Formula & Space group & Method & Result \\
\hline
C₉H₁₀Br₂O & P-1, #2 & r²SCAN+rVV10 & stiffness coefficient c11 19.1 GPa; stiffness coefficient c12 10.6 GPa; stiffness coefficient c13 5.4 GPa; stiffness coefficient c22 29.3 GPa; stiffness coefficient c23 9.4 GPa; stiffness coefficient c33 25.3 GPa \\
Ca₂CuN & Cmcm, #63 & DFT-r2SCAN & ε″ (interband, 3 eV) 6.2; ε″ (interband, 5 eV) 3.6 \\
Pt₄Cu₂Ga & P1, #1 & DFT-r2SCAN & E_f -0.29 eV per atom \\
La₂CrO₅ & Pnma, #62 & r²SCAN+U & average partial charge on lanthanum by Bader partitioning 2.17 e; average partial charge on chromium by Bader partitioning 2.00 e; average partial charge on oxygen by Bader partitioning -1.27 e \\
LaPd2H3 & Cc & DFT-r2SCAN & average partial charge on lanthanum by Bader partitioning 1.73 e; average partial charge on palladium by Bader partitioning -0.40 e; average partial charge on hydrogen by Bader partitioning -0.31 e \\
C6H20CuMnO16 & P-1 & r²SCAN+U+rVV10 & average spin moment m_s per Cu site including the moments it induces 1 Bohr magnetons; average spin moment m_s per Mn site including the moments it induces 5 Bohr magnetons \\
C15H19ClO3 & P-1 & r²SCAN+rVV10 & average atomic basin volume of carbon from Bader analysis 9.1 Å^3; average atomic basin volume of hydrogen from Bader analysis 6.7 Å^3; average atomic basin volume of oxygen from Bader analysis 16.3 Å^3; average atomic basin volume of chlorine from Bader analysis 30.1 Å^3 \\
Rb3La2InS6 & C2/m & r²SCAN+rVV10 & m_e* (DOS) 2.7 m_e; effective density of states at the conduction band edge at room temperature 1.1e+20 cm^-3; gap to the next-higher conduction band 0.83 eV; m_h 2.9 m_e; m_h* (DOS) 3.8 m_e; hole effective density of states (Nv) at room temperature 1.8e+20 cm^-3 \\